DFT results

scalar-relativistic r2SCAN predicts that a neutral Co atom interacting with a neutral Au atom in vacuum (lowest state found, positive when the dipole vector (− to +) points toward Au) has a dipole moment μ at an interatomic distance of 1.4 Å of 0.60 D, a dipole moment μ at an interatomic distance of 1.5 Å of 0.08 D, a dipole moment μ at an interatomic distance of 1.6 Å of -0.38 D, a dipole moment μ at an interatomic distance of 1.8 Å of -1.29 D, a dipole moment μ at an interatomic distance of 2 Å of -1.69 D and a dipole moment μ at an interatomic distance of 2.2 Å of -2.06 D. scalar-relativistic r2SCAN gives a neutral N atom interacting with a neutral Mg atom in vacuum (lowest state found, positive when the dipole vector (− to +) points toward Mg) a dipole moment μ at an interatomic distance of 0.3 Å of -1.58 D, a dipole moment μ at an interatomic distance of 0.35 Å of -1.46 D, a dipole moment μ at an interatomic distance of 0.4 Å of 1.61 D, a dipole moment μ at an interatomic distance of 0.45 Å of 1.86 D, a dipole moment μ at an interatomic distance of 0.5 Å of 1.73 D and a dipole moment μ at an interatomic distance of 0.6 Å of 1.38 D.